Calculated properties

compound  case  theory  valence band maximum below the vacuum level [eV]
CdHgZnTe3 (cadmium mercury zinc telluride)  (010) film, thickness ≈ 9 Å, indexed as {100} in the underlying tetragonal cell, Se substituted for the outermost Te  HSE06@PBE  5.81